Simulation summary

[r²SCAN] TiMoPt2Ni2 (Cm) (remark: doubtful: it includes the strain energy of another functional's geometry): formation energy = -0.48 eV atom⁻¹
[LDA] Cs2CdClF3 (Immm) (remark: doubtful: it includes the strain energy of another functional's geometry): formation energy = -2.35 eV atom⁻¹
[PBE+D3(BJ)] In5GaSe6 (Cm, monoclinic), 2D form, 1 layer: formation energy = -0.42 eV atom⁻¹
[GGA-PBE] A15 Mo3Al: formation energy = -0.24 eV atom⁻¹
[GGA-PBE] Cd5SSe2Te2 (R3m, rhombohedral): formation energy = -0.53 eV atom⁻¹
[LDA] In3GaTeSe3 (Cm, monoclinic) (remark: doubtful: it includes the strain energy of another functional's geometry): formation energy = -0.42 eV atom⁻¹
[PET-MAD-S 1.6+D3(BJ) (machine-learned potential)] Ga5AlP6 (Cm, monoclinic): formation energy = -0.55 eV atom⁻¹
[LDA] SrAlGe (P-6m2, hexagonal) (remark: doubtful: it includes the strain energy of another functional's geometry): formation energy = -0.50 eV atom⁻¹
[SevenNet-l3i5 (machine-learned potential)] LaScTa2O8 (Cm): formation energy = -3.15 eV atom⁻¹
[LDA] hexagonal WSi2 (remark: doubtful: it includes the strain energy of another functional's geometry): formation energy = -0.36 eV atom⁻¹ [measured: WSi2 (I4/mmm): formation enthalpy -94.1 kJ/mol (298 K)]
[PBE+D3(BJ)] GeCrTe3 (R-3), sheet, 1 layer: formation energy = -0.07 eV atom⁻¹
[GGA-PBEsol] Sn2GeN4 (P21/m, monoclinic): formation energy = 0.13 eV atom⁻¹